DFT results

rev-vdW-DF2 gives the reaction SiFI2* → SiI2* + F* on Si-terminated Mo3Si(110) a breaking F-Si bond distance at the TS of 2.28 Å, an imaginary frequency of the transition state (magnitude, rigid slab) of 134 1/cm, a net adsorbate charge at the transition state from Bader analysis of -0.78 e and a ZPE correction to the forward barrier of -0.02 eV.

optB88-vdW//rev-vdW-DF2 gives decomposition of adsorbed Co(CO)3 to adsorbed Co(CO)2 and adsorbed CO on the Co(0001) surface (remark: this method puts whole depositions too far uphill; a ligand is bound by another atom than usual) a reaction energy for separately adsorbed reactants and products of -0.13 eV.

DFT-r2SCAN gives a substrate-free layer, 0.63 nm thick, parallel to the (001) plane of IrSi in Pnma (8 atomic planes, both surfaces ending in Si 0.89 Å above the adjacent Ir plane as cut) (remark: not checked against measurements) an energy per atom relative to the bulk crystal at 0 K of 0.651 eV/atom and an excess energy per unit nominal surface area at 0 K of 2.31 J/m².

DFT-r2SCAN gives a pair made of a Na atom occupying a Zn lattice site and a H interstitial defect in ZnO (charge 0, Cs symmetry, local vibrational mode: the 2nd highest of 4, a bend or wag of H across its bond to O) a harmonic vibrational wavenumber of 883 1/cm and a harmonic frequency with the defect's H replaced by D of 641 1/cm.

LAK on r²SCAN geometries predicts that an In atom (bonded to 5 O; to 4 O without the defect; 2.98 Å from the defect) at interstitial H (charge -1; as a hydroxyl; nearest metals Ga at 2.6 Å, Ga at 2.7 Å, Zn at 2.8 Å, In at 2.9 Å and In at 3.0 Å) in low-density amorphous InGaZnO4 (5.53 g/cm³) (remark: such values missed their lab check, which had only other elements; a learned potential made the glass; metals trap two of the electrons, and in HSE06 such forms are almost never as stable as charge +1; includes a lasting rearrangement of the glass) has a ¹¹⁵In quadrupolar coupling constant C_Q of -170 MHz.

transition-state theory on optB88-vdW//r²SCAN+rVV10 (no better than guessing on published processes) predicts that the initial uptake of triethylaluminium with no inhibitor on bare W(110) versus amorphous Si3N4 with 4.3 NH2 and 4.3 NH per nm² (precursor at 10 Pa) (remark: r2SCAN+rVV10 missed its lab check on sticking probabilities; first steps on ideal surfaces, not a film's selectivity; one patch of a glass that a learned potential made; the slab has a lower form; this approach missed its lab check on selectivity; uptake on W(110) may be too high) has a log10[uptake rate on W(110) / uptake rate on Si3N4] at 150 °C of 0.0, a log10[uptake rate on W(110) / uptake rate on Si3N4] at 250 °C of 0.1 and a log10[uptake rate on W(110) / uptake rate on Si3N4] at 350 °C of 0.6.

PBEsol ΔSCF on r²SCAN+rVV10 geometries gives a C atom (bonded to 3 H and N; one of 6 alike) of intact adsorbed HfCp(NMe2)3 on bare NiAl(110) (coverage 1.08 per nm²) (remark: its lab check passed, but had no case like this; the hole is probably overscreened in this small cell) an EB(C 1s) (EF = 0, calibrated to one experimental line) of 285.70 eV.

optB88-vdW//rev-vdW-DF2 gives the reaction Ru(dmbd)(CO)2* → Ru(CO)2* + dmbd* on Ru/Si-terminated CsCl-type RuSi(110) (dmbd: 2,3-dimethylbutadiene) (remark: this method puts whole depositions too far uphill) a reaction energy for separately adsorbed reactants and products of 0.14 eV.

LAK + a Boltzmann-Landauer line model predicts that a polycrystalline hcp Ru interconnect line with no liner (trench AR 2, 295 K, non-specular walls, grains one line-width long) (remark: not checked against measurements; some of the line model's inputs missed their lab checks; the functionals differ widely on the bulk resistivity; the grain boundaries' resistance may not be converged) has a line resistance per unit length at 8 nm trench width of 1720 Ω/μm, a line resistance per unit length at 10 nm trench width of 965 Ω/μm, a line resistance per unit length at 15 nm trench width of 346 Ω/μm, a line resistance per unit length at 20 nm trench width of 172 Ω/μm and a line resistance per unit length at 50 nm trench width of 20.9 Ω/μm.

PBEsol on HSE06 geometries predicts that a C dangling bond (backed by three Si) (charge 0; spin moment 1 μB; 1.0 Å into the 4H-SiC from the interface at the C face (000-1) of 4H-SiC; nearest its centre are C at 0.0 Å, Si at 1.8 Å and Si at 1.8 Å) in a stack of SiO2 on the polar faces of 4H-SiC (model 3) (remark: atoms' shifts narrowly missed their lab check; one small model of the interface) has an initial-state C 1s XPS shift produced by the defect at a single atomic site 0.0 Å from its center of 0.39 eV, a change in Si 2p binding energy on introducing the defect (initial-state model, 3-atom average at 1.8 Å from the defect centre) of -0.06 eV, a change in C 1s binding energy on introducing the defect (initial-state model, 3-atom average at 2.9 Å from the defect centre) of 0.05 eV, a change in C 1s binding energy on introducing the defect (initial-state model, 2-atom average at 3.0 Å from the defect centre) of -0.01 eV, a change in C 1s binding energy on introducing the defect (initial-state model, 4-atom average at 3.1 Å from the defect centre) of 0.00 eV and a change in O 1s binding energy on introducing the defect (initial-state model, 2-atom average at 3.2 Å from the defect centre) of -0.03 eV.

RPBE//rev-vdW-DF2 predicts that Al(N(CH3)2)2F* → Al(N(CH3)2)F* + N(CH3)2* on the Al-terminated Al3Ti(110) surface has an activation energy from the adsorbed reactant of 0.90 eV and an energy of the activated complex relative to the reactant in the gas phase of -0.52 eV.

HISS gives O interstitial in amorphous In-Ga-Zn-O (In:Ga:Zn = 4:1:1) (site that forms a peroxide in charge state 0, with O–In bond lengths of 2.21 and 2.24 Å for one O and 2.16, 2.19 and 2.36 Å for the other) (remark: a learned potential made the glass; not checked against measurements, and a related check on crystals missed; one site in one model) a (0/-2) level's depth below the conduction band minimum of 1.02 eV and a (0/-2) level relative to the valence band maximum of 2.08 eV.

r²SCAN+rVV10 predicts that a single W adatom on two layers of pseudomorphic Nb on W(110) (remark: this method missed its lab check on metal adatoms; the added element's arrangement is assumed) has an Eb of the adatom relative to the free atom (negative = bound) of -5.308 eV.

rev-vdW-DF2//r²SCAN+rVV10 gives the ligand transfer F* + SiCl2(CH3)2 → Cl* + SiFCl(CH3)2, which hands Cl to a top Ti atom (originally bonded to 4 O and 2 F) on fluorinated anatase TiO2(101) carrying 10.3 F/nm² (A = 1.16 nm² per surface cell) (remark: not checked against measurements) an energy of adsorption before the reaction step (negative if bound) of -0.30 eV, a net reaction energy including product desorption, relative to the separated reactants of -0.24 eV and a reaction energy before product desorption, relative to the separated reactants of 0.28 eV.

DFT-PBEsol predicts that the band of the symmetric C-H stretch of CH3 bonded to C (3 modes per cell) at the reacting site after the step O-H* + Hf(NEtMe)4 → O-Hf(NEtMe)3* + HNEtMe on Si(100)-2×1 saturated with one OH and one H per dimer (OH groups aligned on one side of the row) (A_cell = 1.2 nm²) (remark: the product may have lower forms) has an intensity-weighted band center in the harmonic approximation of 2948 1/cm.

r²SCAN + Kubo-Greenwood on PBEsol geometries gives Al randomly substituted for Pd in PdAl in P213 (mean over directions with stationary atoms, defect-to-lattice-site ratio 6.2:100, or 12% of the palladium positions) (remark: not checked against measurements; over 15% unsure, as the sampled cells differ) a ρ0 of 72.7 μΩ·cm and a residual resistivity per unit defect concentration of 12 μΩ cm per % of sites.

DFT-HSE06 gives a pair made of an O atom occupying a C lattice site and a Si monovacancy in 3C-SiC (3C polytype, charge 0, spin 1, about C3v symmetry, nucleus: Si with 4 C at 1.83 to 1.91 Å, 1.83 Å from the atom with the most spin, mean of 3 alike) a N↑ − N↓ in the atom's Voronoi cell of 0.003 electrons, a s-orbital spin population in the atom's PAW sphere of -0.003 electrons, a local p-channel spin population (PAW-sphere projection) of -0.006 electrons and an atomic d spin population ρd (PAW sphere) of 0.007 electrons.

scalar-relativistic Hartree-Fock predicts that an isolated Ba⁰–Ba⁰ atom pair (zero of energy at infinitely separated atoms, lowest electronic state obtained) (remark: not checked against measurements) has an interaction energy at a separation of 0.35 Å of 10947.1 eV, an interaction energy at a separation of 0.4 Å of 7558.3 eV, an interaction energy at a separation of 0.45 Å of 5406.3 eV, an interaction energy at a separation of 0.5 Å of 3869.9 eV, an interaction energy at a separation of 0.6 Å of 2131.4 eV and an interaction energy at a separation of 0.7 Å of 1312.3 eV.

a collision-limit estimate on CCSD(T)//PBE0-D3(BJ) gives the gas-phase reaction B(CH2Ph)Cl2 → BCl2 + CH2Ph (remark: not checked against measurements) a log10(k∞,max/s⁻¹) at 200 °C of -22.7, a log10(k∞,max/s⁻¹) at 300 °C of -15.3 and a log10(k∞,max/s⁻¹) at 400 °C of -10.1.

ωB97M-V//ωB97X-D3(BJ) predicts that the gas-phase ion-pair formation e⁻ + Ir(Me-amd)2 → Ir(Me-amd)⁺ + Me-amd⁻ + e⁻ (Me-amd: N,N'-dimethylacetamidinato) (remark: not checked against measurements) has a reaction threshold energy from thermochemistry at 0 K of 9.33 eV.

ωB97M(2)//PBE0-D3(BJ) predicts that the gas-phase reaction Cu(OiPr) → Cu(OH) + propene (remark: not checked against measurements) has a reaction enthalpy ΔHr at T = 298 K of 61.8 kJ/mol.

PBE0-D3(BJ)//ωB97X-D3(BJ) predicts that the gas-phase dissociative ionization e⁻ + SbFBr → SbBr + F⁺ + 2 e⁻ (remark: not checked against measurements) has a reaction threshold energy from thermochemistry at 0 K of 21.64 eV.

transition-state theory on r²SCAN+rVV10 gives the reaction TiCl4 → TiCl3* + Cl* at a full inhibitor layer of acetic acid (bound by AcOH → C2H3O2* + ½ H2; 5.6 per nm²), less one molecule per cell, on bare TiN(100) (1.78 nm² cell, gas at 10 Pa) (remark: not checked against measurements; from a constrained structure, not a true saddle; with estimated vibrations) an Arrhenius activation energy for reaction from the adsorbed state (250 °C) of 0.49 eV, a log10 A (s⁻¹), reaction from the adsorbed state, 250 °C of 13.1, a log10 of the surface reaction rate constant relative to the adsorbed state, k in s⁻¹, T = 250 °C of 8.3, a log10 of the reverse rate constant in s⁻¹ at 250 °C of 11.1 and a log10 of the one-way (forward) rate per site in s⁻¹ at 250 °C, with no reverse reaction of 4.2.

HSE06+rVV10 on r²SCAN+rVV10 geometries predicts that one Co atom on free-standing pristine graphene (remark: the same calculation in r2SCAN+rVV10 missed its lab check) has a −ΔE_ads at the most stable site, relative to the free atom of 0.27 eV and an energy at the penetration transition state, referenced to the free atom of 8.65 eV.

transition-state theory on r²SCAN+rVV10 (no better than guessing on published processes) gives the initial uptake of bis(cyclopentadienyl)ruthenium after the inhibitor bis(dimethylamino)dimethylsilane (100 Pa; a full layer wherever it stays) on bare TiN(100) compared with a-Si3N4 terminated by 4.3 NH2 and 4.3 NH groups per nm² (p_precursor = 10 Pa) (remark: this method missed its lab check on sticking probabilities; first steps on ideal surfaces, not a film's selectivity; one patch of a glass that a learned potential made; the limits are for a further step that takes 1 s or no time; the slab has a lower form; this approach missed its lab check on selectivity; uptake on TiN(100) is rough) a lower limit of log10 of the uptake rate on TiN(100) over that on Si3N4 at 150 °C of 8.3, a lower limit of log10 of the uptake rate on TiN(100) over that on Si3N4 at 250 °C of 6.9, a lower limit of log10 of the uptake rate on TiN(100) over that on Si3N4 at 350 °C of 9.5, an upper estimate of the log10 relative uptake rate, TiN (100) versus Si3N4, at 150 °C of 11.6, an upper estimate of the log10 relative uptake rate, TiN (100) versus Si3N4, at 250 °C of 9.5 and an upper estimate of the log10 relative uptake rate, TiN (100) versus Si3N4, at 350 °C of 13.6.

rev-vdW-DF2//r²SCAN+rVV10 gives AlMe3 adsorbed on bare bixbyite In2O3(111) (molecularly adsorbed at 0.56 per nm²) (remark: not checked against measurements; at best metastable, as a reacted form is lower in r2SCAN+rVV10) an Ead with ½ E(Al2Me6) as the gas-phase reference of -1.59 eV.

DFT-r2SCAN predicts that O-deficient site (V_O) with added H close to the a-SiO2/a-InGaZnO4 interface (d_int = 6.4 Å (in a-InGaZnO4, from interface #1)) (remark: one site in one model; a nearby site is lower; a lower state of another sort isn't counted; a lower structure may be missing; the passivant doesn't stay bonded at the defect; binding against interstitial H probably comes from the glass's unlike sites, not an attraction; includes a wider rearrangement of the stack; an unsure charge correction; not checked against measurements) has a hydrogen binding energy with respect to interstitial H 6.0 Å into amorphous InGaZnO4 (positive = bound), Fermi level in the middle of the amorphous InGaZnO4 band gap of 0.74 eV.

r²SCAN+rVV10 predicts that the reaction HBr(g) → Br(surface) + 1/2 H2(g) on Br adsorbed on clean Ir(111), coverage 15.7 nm⁻² (A = 0.76 nm² per surface cell) (remark: this method missed its lab check; a rebuilt layer, which a real surface needn't reach) has a mean energy change of the reaction on going from zero to this coverage of -0.57 eV.

r²SCAN+rVV10 predicts that the reaction Hf(OtBu)4 → Hf(OtBu)3* + OtBu* (Hf(OtBu)4 = tetrakis(tert-butoxo)hafnium) at a full inhibitor layer of butanethiol (bound by BuSH → C4H9S* + ½ H2; 6.1 per nm²) on Cu (111), bare (slab cell with a surface area of 1.48 nm²) (remark: a surface atom is drawn up, over an unknown barrier; an inhibitor lifts off the surface, over an unknown barrier; an unconfirmed saddle; includes a rearrangement of the surface; the inhibitors move aside, over an unknown barrier) has a dTS(Hf–O), reacting atoms of 3.00 Å, a dTS(Hf–Cu), reacting atoms of 2.70 Å and a dTS(O–Cu), reacting atoms of 1.79 Å.

DFT (LDA) gives antipolar orthorhombic (Pbca) HfO2 with Al on 12.5% of the cation sites and Ta on 12.5% of the cation sites (stress-free, one quasi-random Hf24Al4Ta4O64 cell) (remark: not checked against measurements) an energy difference from the polar Pca2_1 phase, E − E(Pca2_1) of 8.2 meV per formula unit.

ωB97X-D3(BJ) predicts that gaseous SiMe2(OMe)⁺ (singlet, cation of: methoxodimethylsilicon) has a net Hirshfeld charge on the Si atom of 0.74 e, a net Hirshfeld charge of each methyl (CH3) ligand of 0.11 e and a charge on the MeO ligand from Hirshfeld population analysis of 0.05 e.

r²SCAN on HSE06 geometries predicts that a pair made of a Sn atom occupying a Si lattice site and a H interstitial defect in low quartz (SiO2) (charge 0, spin 1/2, about C1 symmetry, nucleus: O with 2 Si at 1.62 Å, 2.97 Å from the atom with the most spin) (remark: in a test radical the isotropic part was over 25% off the all-electron value) has a ¹⁷O hyperfine coupling (Axx + Ayy + Azz)/3 of -59.9 MHz and an anisotropic ¹⁷O hyperfine coupling constant b (A∥ = a + 2b) of -7.48 MHz.